Within HSE06, Rb3EuSi2O7 [P63/mmc] is found to have a calculated band gap Eg of 3.25 eV.

O23Rb6Si10 [Amm2, no. 38] was studied in HSE06, where its calculated band gap Eg equals 6.08 eV.

C9H12ClN3O4 [P-1, no. 2] was studied in HSE06, where its calculated band gap Eg equals 3.24 eV.

AsCu2O5 [Cmcm, no. 63] was studied in HSE06, where its calculated band gap Eg equals 1.12 eV.

Ga2Te2IBr [Cm] was studied in HSE06, where its calculated band gap Eg equals 1.71 eV.

Within HSE06, InBr3 [C2/m] is found to have a calculated band gap Eg of 3.68 eV.

Within HSE06, GdDyCu2O2S2 [P4mm] (remark: 4f levels left out) is found to have a calculated band gap Eg of 2.72 eV.

Within HSE06, Cl3SrTl [Cmcm, no. 63] is found to have a calculated band gap Eg of 4.89 eV.

Within HSE06, Ca2P6O17 [P21] is found to have a calculated band gap Eg of 7.39 eV.

Within HSE06, F6Li3Pd [R-3, no. 148] is found to have a calculated band gap Eg of 2.15 eV.

C10H10CuN2O6P2 [P-1, no. 2] was studied in r²SCAN+rVV10, where its calculated band gap Eg equals 1.91 eV.

Within HSE06, K3O8PdRh3 [R-3m, no. 166] is found to have a calculated band gap Eg of 1.97 eV.

CuLaP [P-6m2, no. 187] was studied in r²SCAN, where its calculated band gap Eg equals 0.00 eV.

Within r²SCAN, Ag3Ba2Sn [Fmmm, no. 69] is found to have a calculated band gap Eg of 0.00 eV.

Within HSE06, CuFe2Rh [P4/mmm, no. 123] is found to have a calculated band gap Eg of 0.00 eV.

Within HSE06, strontium hexafluoroarsenate (Sr(AsF6)2) [Pm-3m, no. 221] is found to have a calculated band gap Eg of 7.26 eV.